Within N12, the (110) surface of Rb3As2 (space group C2/c) (18.9 Å film) is found to have a density of states within about 0.2 eV of the Fermi energy of 0.960 states/eV per atom.
Within DFT-r2SCAN, a neutral Sb-on-P antisite in Sc6AsP2Sb3 (space group C2/m) (36-atom cell) is found to have a mean radial displacement of the defect's first coordination shell (positive outward) of 0.145 angstrom and a maximum host-atom displacement Δr_max of 0.161 angstrom.
An As-for-Se substitution (site 4 of 4) in rhombohedral ordered Cd0.375Zn0.625Se0.5Te0.5 (space group R3m, no. 160) (1 in 12) was studied in DFT-r2SCAN, where its substitution energy equals 1.8 eV.
A Sb-for-Sn substitution in trigonal Sn3NiPd2Sc3 (space group P31m, no. 157) (1 in 9) was studied in DFT-r2SCAN, where its unit-cell edge length a equals 7.351 angstrom, its c-axis lattice parameter equals 3.611 angstrom, its average nearest-neighbor distance at the 4-coordinate dopant site equals 2.674 angstrom and its relative change in mean atomic volume equals 0.383 %.
A (100) film of Mg4Pt2Ga3 (about 14 Å thick (on the ordered crystal's own axes), with Al for the outermost Mg) was studied in DFT-HSE06, where its density of states within about 0.2 eV of the Fermi energy equals 0.275 states/eV per atom.
Within PBEsol+DMFT, a C-for-N substitution (site 1 of 8) in trigonal Cr3W5N8 (space group P3m1, no. 156) (12.5% C) is found to have a max. long-lived d moment (PM state) of 1.946 μB and a maximum instantaneous local moment of a d shell of 2.512 μB.
Within DFT (LDA), tetragonal NiNb(110) (space group P4/mmm, no. 123) (3.8 Å film) is found to have a vacuum work function of 4.2 eV.
Within DFT-r2SCAN, a Zn-for-Cu substitution in cubic Al2CuCo (space group Fm-3m, no. 225) (1 in 8) (remark: doubtful) is found to have a substitution energy of 0.7 eV.
tetragonal Al2MgSe4 (space group I-4, no. 82) was studied in DD-RSH-CAM, where its theoretical widest DOS gap near the Fermi level EF equals 4.326 eV and its theoretical HOMO-LUMO energy gap ΔEHL equals 4.326 eV.
monoclinic BiSrO2Br(010) (space group P21/m, no. 11) (4.2 Å film) was studied in HSE12, where its conduction band minimum below the vacuum level equals 2.5 eV.
orthorhombic Ti3Se(010) (space group Cmcm, no. 63) (9.4 Å film) was studied in mBEEF, where its vacuum work function equals 3.8 eV.
Within PBEsol+SOC, a Ge-for-In substitution in cubic InNi3 (space group Pm-3m, no. 221) (12.5% Ge) is found to have a density of states within about 0.4 eV of the Fermi energy of 1.162 states/eV per atom, a total magnetization of the cell of 4.778 μB, a largest on-site spin moment of 0.224 μB and a maximum absolute site-resolved orbital moment m_orb of 0.018 μB.
Within r2SCAN-L, NiAs-type ScTe (space group P63/mmc) is found to have a theoretical energy gap of 0.0 eV.
A Se-for-Si substitution in reidite (ZrSiO4) (space group I41/a, no. 88) (1 in 4) was studied in DFT-PBEsol, where its substitution energy equals 7.7 eV.
tetragonal Al4Ni(110) (space group I4/mmm, no. 139) (5.9 Å film) was studied in optB86b-vdW (remark: doubtful: it includes the strain energy of another functional's geometry), where its specific surface energy equals 1.4 J/m2.
monoclinic Au4Y (space group C2/m, no. 12) was studied in DFT-PBEsol, where its density of states within about 0.4 eV of the Fermi energy equals 0.272 states/eV per atom.
Within AM05, orthorhombic PtNaCsAs2(100) (space group Cmcm, no. 63) (6.8 Å film) is found to have an ionization potential of 1.1 eV.
Y5Te (space group P4/mmm) was studied in r2SCAN+D3(BJ), where its E_f equals -0.4 eV atom⁻¹.
Within rVV10, Sb substituting for S (site 4 of 5) in W3MoS5Te3 (space group P1) (1 in 10) (remark: doubtful: it relaxed to a cell whose proportions differ from the given one's by over 8%) is found to have a theoretical widest DOS gap near the Fermi level EF of 0.535 eV and a theoretical HOMO-LUMO energy gap ΔEHL of 0.000 eV.
Cd3Zn2S3Se2 (space group Imm2) was studied in Stillinger-Weber (force field), where its volume per atom equals 24 Å^3/atom.
Within LDA (VWN), a sheet of ZrTiS2Se2 (space group P2/m) (1 layer) is found to have a density of states within about 0.2 eV of the Fermi energy of 0.136 states/eV per atom.
Within DFT-r2SCAN, rhombohedral W3PN2 (space group R32, no. 155) is found to have an E_f of 0.0 eV atom⁻¹.
Within HSE12+SOC, a (0001) film of MgAg3In3 (about 11 Å thick (on the ordered crystal's own axes), with Tl for the outermost In) is found to have a theoretical energy gap of 0.0 eV.
orthorhombic AlGa2Mn3 (space group Cmmm, no. 65) was studied in DFT-PBEsol, where its density of states within about 0.4 eV of the Fermi energy equals 0.552 states/eV per atom, its spin polarization near the Fermi level equals -35.20 % and its largest on-site spin moment equals 2.432 μB.